Simulation summary

At the BEEF-vdW on rev-vdW-DF2 geometries level, an ordered monolayer of the alkyne C20H38 (R-C≡CH → RCC* + ½ H2, R = octadecyl) on unmodified NiAl (110) surface (areal density 3.46 nm⁻², 2-molecule supercell) (remark: not checked against measurements) shows a grafting energy per molecule from the vapour onto the ungrafted surface (favourable when negative) of -1.82 eV and a work function of the surface without the monolayer of 4.91 eV. At the r²SCAN+rVV10 on rev-vdW-DF2 geometries level, an ordered monolayer of the thiol C11H24OS (R-SH → RS* + H*, R = 11-hydroxyundecyl, H* on a surface anion) on unpassivated (110) face of rutile-structured SnO2 (areal density 4.66 nm⁻², 2-molecule supercell) (remark: not checked against measurements; sensitive to the slab's thickness) shows a grafting energy per molecule from the vapour onto the ungrafted surface (favourable when negative) of -2.34 eV. According to BEEF-vdW on rev-vdW-DF2 geometries, an ordered monolayer of the sulfonic acid C18H38O3S (R-SO3H → RSO3* + H*, R = octadecyl, H* on a surface anion) on unmodified AlN (10-10) surface (areal density 3.24 nm⁻², 1-molecule supercell) (remark: not checked against measurements) has a grafting energy per molecule from the vapour onto the ungrafted surface (favourable when negative) of -6.02 eV. At the r²SCAN+rVV10 on rev-vdW-DF2 geometries level, an ordered monolayer of the thiol C10H5F17S (R-SH → RS* + ½ H2, R = 1H,1H,2H,2H-perfluorodecyl) on bare CoSi2(111), ending in a Si-Co-Si trilayer (areal density 2.73 nm⁻², 1-molecule supercell) (remark: not checked against measurements) shows a grafting energy per molecule from the vapour onto the ungrafted surface (favourable when negative) of -2.36 eV and a work function of the surface without the monolayer of 5.34 eV. According to BEEF-vdW on rev-vdW-DF2 geometries, an ordered monolayer of the alcohol C4H10O (R-OH → RO* + ½ H2, R = butyl) on clean nickel (111) surface (areal density 5.5 nm⁻², 2-molecule supercell) (remark: not checked against measurements) has a grafting energy per molecule from the vapour onto the ungrafted surface (favourable when negative) of -0.28 eV and a work function of the surface without the monolayer of 5.28 eV. According to rev-vdW-DF2, an ordered monolayer of the phosphonic acid C6H2F5O3P (R-PO(OH)2 → RPO3H* + ½ H2, R = pentafluorophenyl) on clean iridium (111) surface (areal density 3.93 nm⁻², 2-molecule supercell) (remark: not checked against measurements; a thicker slab probably binds a little more strongly) has a grafting energy per molecule from the vapour onto the ungrafted surface (favourable when negative) of -1.68 eV and a grafting energy per unit area from the vapour onto the ungrafted surface (negative = favourable) of -6.6 eV/nm². According to optB88-vdW on rev-vdW-DF2 geometries, an ordered monolayer of the thiol C7H8S (R-SH → RS* + ½ H2, R = benzyl) on clean rhodium (111) surface (areal density 4.6 nm⁻², 2-molecule supercell) (remark: not checked against measurements) has a grafting energy per molecule from the vapour onto the ungrafted surface (favourable when negative) of -2.30 eV. At the r²SCAN+rVV10 on rev-vdW-DF2 geometries level, an ordered monolayer of the phosphonic acid C18H39O3P (R-PO(OH)2 → RPO3H* + H*, R = octadecyl, H* on a surface anion) on bare tetragonal SrTiO3(001), TiO2-ended (areal density 2.2 nm⁻², 2-molecule supercell) (remark: not checked against measurements) shows a grafting energy per molecule from the vapour onto the ungrafted surface (favourable when negative) of -4.59 eV. According to r²SCAN+rVV10 on rev-vdW-DF2 geometries, an ordered monolayer of the carboxylic acid C12H22O2 (R-COOH → RCOO* + ½ H2, R = undec-10-enyl) on clean platinum (111) surface (areal density 4.28 nm⁻², 2-molecule supercell) (remark: not checked against measurements) has a grafting energy per molecule from the vapour onto the ungrafted surface (favourable when negative) of -1.26 eV and a work function of the surface without the monolayer of 5.84 eV. At the optB88-vdW on rev-vdW-DF2 geometries level, an ordered monolayer of the carboxylic acid C13H26O2 (R-COOH → RCOO* + ½ H2, R = dodecyl) on clean rhenium (0001) surface (areal density 3.81 nm⁻², 1-molecule supercell) (remark: not checked against measurements) shows a grafting energy per molecule from the vapour onto the ungrafted surface (favourable when negative) of -2.85 eV. At the rev-vdW-DF2 level, an ordered monolayer of the phosphonic acid C11H25O4P (R-PO(OH)2 → RPO3H* + ½ H2, R = 11-hydroxyundecyl) on clean tantalum (110) surface (areal density 5.21 nm⁻², 2-molecule supercell) (remark: not checked against measurements) shows a grafting energy per molecule from the vapour onto the ungrafted surface (favourable when negative) of -3.82 eV, a grafting energy per unit area from the vapour onto the ungrafted surface (negative = favourable) of -19.9 eV/nm² and a work function of the surface without the monolayer of 5.02 eV. According to BEEF-vdW on rev-vdW-DF2 geometries, an ordered monolayer of the aminosilane C16H21NSi (O-H* + R-SiMe2(NMe2) → O-SiMe2R* + HNMe2, R = biphenyl-4-yl) on OH-terminated 4H-SiC(0001), one OH per outermost Si atom (areal density 2.44 nm⁻², 1-molecule supercell) (remark: not checked against measurements; on the hexagonally stacked one of this polytype's two terraces) has a grafting energy per molecule from the vapour onto the ungrafted surface (favourable when negative) of 0.03 eV.